Calculated properties

the gas-phase dissociation iPr⁻ → CMe2 + H⁻ (parent molecule: isopropyl radical) was studied in ωB97M-V//ωB97X-D3(BJ) (remark: not checked against measurements; a ground state's spin is unsure; more diffuse functions might bind the anion more; the ion is at best metastable), where its dissociation energy at 0 K equals 3.25 eV.
O interstitial in amorphous Ga-Zn-O (Ga:Zn = 2:1) (at a site where it rests at charge 0 as a peroxide ion, with O bonded to Ga at 1.86 Å, Ga at 1.92 Å, and O bonded to Ga at 2.04 Å, Zn at 2.11 Å, Fermi level at the conduction band minimum, against ½O2) was studied in HSE (remark: a learned potential made the glass; not checked against measurements, and a related check on crystals missed; a single hole may be bound too weakly; one site in one model; a lower form of another sort isn't counted), where its formation energy (charge -1) equals -0.32 eV.
F trapped at a vacancy of Si in Ni3Si [Pm-3m] (F next to 12 Ni, including the vacancy's formation, F taken from HF with release of H2, removed Si referred to the pure element) was studied in r²SCAN (remark: not checked against measurements; it has a very soft mode at the vacancy, so its vibrations are rough), where its solution energy (with zero-point energy) equals 5.22 eV.
An Al atom (in C2H6AlO3; bonded to 2 C and O, and to 2 O of the surface) of the adsorbed product of the step O-AlMe2* + O3 → O-AlMe(CH2-OOOH)* (earlier: AlMe3 monomer binds at O-H and loses Me as CH4) on hydroxylated α-Al2O3(0001) termination with 15.3 μ-OH/nm² (coverage 0.73 per nm²) was studied in r2SCAN ΔSCF on r2SCAN+rVV10 geometries (remark: its lab check passed, but had no case like this; the product may have lower forms), where its core-level Al 2p3/2 binding-energy shift (relative to the substrate's own line) equals -0.24 eV, its initial-state part of the Al 2p3/2 shift (relative to the substrate's own line) equals -0.35 eV and its final-state (screening) part of the Al 2p3/2 shift (relative to the substrate's own line) equals 0.11 eV.
polar orthorhombic (Pca21) ZrO2 with Lu on 12.5% of the cation sites and compensating vacancies on 3.12% of the O sites (stress-free, one quasi-random Zr28Lu4O62 cell, uniform polarization reversal with the polar and spacer layers swapping roles) was studied in HSE06 on r2SCAN+rVV10 geometries, where its calculated band gap (at the transition state) equals 4.93 eV.
A Ga atom (bonded to 5 O; 3.97 Å from the defect) at interstitial H (charge -1; as H on metal; nearest metals In at 1.8 Å, In at 2.2 Å, Ga at 2.9 Å, In at 3.0 Å and Zn at 3.7 Å) in amorphous indium gallium zinc oxide with an atomic ratio of In:Ga:Zn = 3:1:1 was studied in r²SCAN (remark: not checked against measurements; a learned potential made the glass; usually not the lowest form at this charge; includes a lasting rearrangement of the glass; without the cell's charged background, about 0.2 eV higher per unit of positive charge; with the core hole its sign may differ), where its initial-state Ga 1s binding-energy shift (relative to its element's mean in the defect-free film) equals -0.03 eV and its initial-state Ga 1s binding-energy shift (relative to the same atom without the defect) equals -0.09 eV.
Within LAK on r2SCAN geometries, an O atom (bonded to 2 In, 1 Ga and 1 Zn at 1.93 to 2.22 Å) in amorphous InGaZnO4 (defect-free, quenched sample 8) (remark: such values missed their lab check; a learned potential made the glass) is found to have a quadrupole coupling C_Q of ¹⁷O of -2.80 MHz.
Within DD-RSH-CAM, C(Al) in w-AlN is found to have a distance from the C atom to its nearest neighbour, N (charge +1) of 1.56 Å, a displacement of the C atom from the lattice site (charge +1) of 0.02 Å, a distance from the C atom to its nearest neighbour, N (charge 0) of 1.48 Å, a displacement of the C atom from the lattice site (charge 0) of 0.63 Å, a distance from the C atom to its nearest neighbour, N (charge -1) of 1.56 Å and a displacement of the C atom from the lattice site (charge -1) of 0.98 Å.
an isolated pair of neutral Hf and Re atoms (lowest electronic state found, classical scattering by the repulsive part of the potential, by centre-of-mass energy) was studied in scalar-relativistic LDA (remark: not checked against measurements), where its momentum-transfer cross section (at 100 eV) equals 4.86 Å², its momentum-transfer cross section (at 300 eV) equals 3.39 Å², its momentum-transfer cross section (at 1000 eV) equals 2.09 Å² and its momentum-transfer cross section (at 3000 eV) equals 1.25 Å².
Within ωB97M-V//ωB97X-D3(BJ), loss of neutral O2 from CF3OO⁻ to form CF3⁻ in the gas phase (parent molecule: trifluoromethylperoxyl radical) (remark: not checked against measurements) is found to have a dissociation energy at 0 K of 2.30 eV.
the gas-phase reaction SiCl2 → SiCl + Cl was studied in a collision-limit estimate on ωB97M(2)//PBE0-D3(BJ) (remark: not checked against measurements), where its log10 of an upper bound on the high-pressure rate constant in s⁻¹ (200 °C) equals -31.9, its log10 of an upper bound on the high-pressure rate constant in s⁻¹ (300 °C) equals -23.5 and its log10 of an upper bound on the high-pressure rate constant in s⁻¹ (400 °C) equals -17.6.
Within r2SCAN-D4//rev-vdW-DF2, solid-phase W2(O2CCF3)4 (molecules joined by long bonds, space group P-1, 1 formula unit per primitive cell, hypothetical packing copied from the Mo analogue) (remark: the same calculation in rev-vdW-DF2 missed its lab check on differences between like compounds; melting and decomposition are ignored; this method overstates metal-organics' vapor pressures, on average over tenfold; a very soft mode may overstate the entropy and pressure) is found to have a log10 of the vapor pressure in Pa (25 °C) of -5.3, a log10 of the vapor pressure in Pa (50 °C) of -3.5, a log10 of the vapor pressure in Pa (100 °C) of -0.5, a log10 of the vapor pressure in Pa (150 °C) of 1.8 and a sublimation temperature at a vapor pressure of 1 Torr of 431 K.
the gas-phase reaction In(OMe)3 → InH(OMe)2 + HCHO was studied in transition-state theory on PBE0-D3(BJ) (remark: not checked against measurements), where its log10 of the high-pressure rate constant in s⁻¹ (200 °C) equals -1.9, its log10 of the high-pressure rate constant in s⁻¹ (300 °C) equals 0.7 and its log10 of the high-pressure rate constant in s⁻¹ (400 °C) equals 2.6.
Au(Hf) in m-HfO2 (net spin 0 μB at charge -3 and 1 μB at charge -4) was studied in HISS (remark: it has rearranged away from the named sites; one charge is never the lowest (negative U); from an extrapolated curve; such barriers missed their lab check, and real ones can be far lower), where its Marcus capture barrier (electron capture at charge -3) equals 0.29 eV.
A nearest-neighbor V(O)–V(O) pair in hexagonal La2O3 [No. 164] (charge -3, spin 3/2, on the O site with 4 La at a mean 2.39 Å and the O site with 4 La at a mean 2.39 Å, about C2h symmetry, nucleus: O with 6 La at 2.66 to 2.77 Å, 2.77 Å from the atom with the most spin, mean of 2 alike) was studied in HSE (remark: the ground state is unsure), where its principal ¹⁷O hyperfine value (smallest in size) equals -1.01 MHz, its principal ¹⁷O hyperfine value (middle in size) equals -1.09 MHz, its principal ¹⁷O hyperfine value (largest in size) equals -1.92 MHz and its core-polarization part of the isotropic ¹⁷O hyperfine coupling equals 0.11 MHz.
Within r²SCAN, a nearest-neighbor H(i)–Mg(Si) pair in α-quartz SiO2 (net spin 1 μB at charge +2 and 0 μB at charge +1) (remark: it has rearranged away from the named sites; the same atoms are lower as another defect; one charge would lose its carrier to a band; such energies were too low in their lab check) is found to have a vertical emission energy if radiative (electron capture at charge +2) of 5.57 eV and a vertical photoionization energy (hole release from charge +2) of 1.03 eV.
Within GGA-PBEsol, the band of the Si-Cl stretch of Cl bonded to Si (mixed with the motion of the slab's own bonds; one mode per cell) at the reacting site after the step HfCl4 → HfCl3* + Cl* on clean (100) face of silicon with p(2×2)-ordered buckled dimers (1.2 nm² cell) (remark: not checked against measurements; the product may have lower forms; rough, from few k-points) is found to have an infrared intensity (per cell, summed over both in-plane directions) of 37 km/mol.
the gas-phase ion-pair formation e⁻ + GeH3(OtBu) → GeH3⁻ + OtBu⁺ (rearranged) + e⁻ was studied in PBE0-D3(BJ)//ωB97X-D3(BJ) (remark: not checked against measurements), where its thermochemical threshold energy at 0 K equals 7.88 eV.
Within HSE06 on r2SCAN geometries, 4H-SiC (P63mc) with As on 1.56% of the C sites (7.6×10²⁰ cm⁻³) (periodic array of neutral dopants, site beside 4 Si (hexagonal), at the undoped r2SCAN lattice, site symmetry 3m, no spin-orbit coupling) (remark: not checked against measurements; another form is close in energy, and other methods may prefer it) is found to have a Fermi level above the conduction band edge (undoped host with as many electrons in rigid bands) of 0.288 eV and a density of states at the Fermi level (undoped host with as many electrons in rigid bands) of 5.6e+21 per eV per cm³.
Within r2SCAN ΔSCF on r2SCAN+rVV10 geometries, a surface Rh atom (bonded to 9 Rh, and to S of the adsorbate; 0.1 Å above the adsorbate-free surface's top heavy atom; one of 2 alike) beside intact adsorbed BuSH on bare Rh(111) (coverage 1.01 per nm²) (remark: its lab check passed, but had no case like this; at best metastable, as a reacted form is lower) is found to have a core-level Rh 3d5/2 binding energy (from the Fermi level, calibrated to one measured line) of 307.08 eV, a core-level Rh 3d5/2 binding-energy shift (relative to the substrate's own line) of -0.14 eV, an initial-state part of the Rh 3d5/2 shift (relative to the substrate's own line) of -0.30 eV and a final-state (screening) part of the Rh 3d5/2 shift (relative to the substrate's own line) of 0.16 eV.
Within harmonic transition-state theory on r2SCAN+rVV10//rev-vdW-DF2, Br loss from TiBr2* to give TiBr* and Br* on the Si-terminated (210) facet of TiSi (axis convention b < c < a) (remark: the same calculation in rev-vdW-DF2 missed its lab check on barriers; the saddle has no imaginary mode on a rigid slab) is found to have a log10 of the forward rate constant in s⁻¹ (200 °C) of 3.3, a log10 of the forward rate constant in s⁻¹ (300 °C) of 5.2, a log10 of the forward rate constant in s⁻¹ (400 °C) of 6.4 and a log10 of the backward rate constant in s⁻¹ (300 °C, per site at unit coverages) of 13.1.
Ta(CH3)Cl* dissociation into TaCl* + CH3* on the nitrogen-terminated (10-11) surface of ε-TaN was studied in optB88-vdW//rev-vdW-DF2 (remark: the same calculation in rev-vdW-DF2 missed its lab check), where its activation barrier from the adsorbed reactant equals 0.60 eV.
the gas-phase dissociative electron attachment e⁻ + MoCl5(NMe3) → MoCl5⁻ + NMe3 was studied in B2GP-PLYP-D3(BJ)//ωB97X-D3(BJ) (remark: not checked against measurements), where its thermochemical threshold energy at 0 K equals -2.96 eV.
Within r2SCAN-D4//ωB97X-D3(BJ), the InCl(OH)⁺ + Cl + 2e⁻ channel in electron ionization of gaseous InCl2(OH) (remark: not checked against measurements) is found to have a thermochemical threshold energy at 0 K of 11.67 eV.
Within rev-vdW-DF2, CH3C(O)NCH2* + O* → CH3C(O)NCH* + OH* on Ru(0001) (remark: this method missed its lab check) is found to have an activation barrier from the separately adsorbed reactants of 1.63 eV.
Within r²SCAN, GaAs (F-43m) with Ge on 3.7% of the Ga sites (8.1×10²⁰ cm⁻³) (periodic array of neutral dopants, at the undoped r2SCAN lattice, no spin-orbit coupling) (remark: not checked against measurements; its carriers are neither clearly free nor bound; the conduction band edge is ill-defined) is found to have a shift on doping of the lowest level into which the conduction band edge splits of -0.318 eV, a spectral weight of the lowest level into which the conduction band edge splits of 52 %, a shift on doping of the second-lowest level into which the conduction band edge splits of 0.162 eV and a spectral weight of the second-lowest level into which the conduction band edge splits of 47 %.
Within RPBE, a Ga dangling bond (backed by two As and one O) near the interface of Al2O3 on Ga-terminated GaAs(001) (0.8 Å into the GaAs from interface 1, the upper cation-terminated (001) face of GaAs against Al2O3, total charge 0, reaction: Ga-H + H′2 → Ga-H′ + HH′) (remark: one path at one site in one model; the start was held apart, and is no minimum; not checked against measurements) is found to have a reaction energy (final less initial state) of -0.96 eV.
Within r2SCAN+rVV10, a Cl atom (bonded to Al, and to Mo of the surface) of intact adsorbed AlCl3 on Mo(110) (clean surface) (coverage 0.89 per nm²) (remark: at best metastable, as a reacted form is lower) is found to have a bond length Cl-Al of 2.28 Å, a bond length Cl-Mo (to the surface) of 2.56 Å and a height above the adsorbate-free surface's top heavy atom of 2.7 Å.
Within DD-PBE0 on HSE06 geometries, a nearest-neighbor V(C)–O(C) pair in β-SiC (3C polytype, charge +1, spin 1/2, about Cs symmetry) is found to have a net spin on all the C atoms of 0.36 electrons, a net spin on all the O atoms of 0.00 electrons and a net spin on all the Si atoms of 0.64 electrons.
An O atom (bonded to 4 In; 3.60 Å from the defect) at an O vacancy (charge +2; the missing O was bonded to 2 In and 1 Ga; nearest metals In at 2.1 Å, In at 2.2 Å, Ga at 2.2 Å, In at 3.2 Å and In at 3.9 Å) in amorphous In-Ga-Zn oxide (In:Ga:Zn = 4:1:1) was studied in LAK on r2SCAN geometries (remark: such values missed their lab check; a learned potential made the glass), where its quadrupole coupling C_Q of ¹⁷O equals -2.02 MHz.
Within HSE06 on r2SCAN geometries, an O atom (bonded to 4 In; 3.19 Å from the defect) at interstitial H (charge -1; as a hydroxyl; nearest metals In at 2.4 Å, In at 2.5 Å, In at 2.6 Å, In at 2.7 Å and In at 2.9 Å) in amorphous indium gallium zinc oxide with an atomic ratio of In:Ga:Zn = 10:1:1 (remark: such values missed their lab check; a learned potential made the glass; the structure isn't a minimum in HSE06; it may ionize in a larger cell; metals trap two of the electrons, and in HSE06 such forms are almost never as stable as charge +1; includes a lasting rearrangement of the glass) is found to have a quadrupole coupling C_Q of ¹⁷O of 3.59 MHz.
Within r2SCAN-D4//ωB97X-D3(BJ), the formation of MoO(OH)2F2 from MoO2F2 and H2O via gas-phase addition (remark: not checked against measurements) is found to have a reaction enthalpy at 298 K of -30.4 kJ/mol.